Computed values

Compound	Space group	Case	Method	Adsorption energy of CO by HSE06+D4 [eV]
magnesium zinc phosphide (Mg2ZnP2)	P3m1, trigonal	(11-20) face	the study of adsorption in HSE06+D4 (starting from r2SCAN's structures)	-0.43